DFT results

MoO(C6H6)* → Mo(C6H6)* + O* on Mo(111) by optB88-vdW//rev-vdW-DF2 (remark: this method puts whole depositions too far uphill) => energy change of the surface reaction, each species adsorbed on its own -0.05 eV
(101) surface of α-cristobalite SiO2 with an areal chlorine density of 4.9 nm⁻², reaction Ru(tmm)(CO)3 → Ru(tmm)(CO)2* + CO (Ru(tmm)(CO)3 = tricarbonyl(trimethylenemethane)ruthenium), lateral cell area: 1.63 nm² by optB88-vdW//r2SCAN+rVV10 (remark: not checked against measurements) => reaction energy from the separated reactants to the adsorbed products 0.94 eV, reaction energy to the fully separated products, referenced to the separated reactants 1.15 eV, desorption energy of the gaseous by-product 0.21 eV
the reaction CH3C(CH)O* → CH3CO* + CH* on Ru(0001) by optB88-vdW//rev-vdW-DF2 (remark: not checked against measurements) => energy change of the surface reaction, each species adsorbed on its own -0.22 eV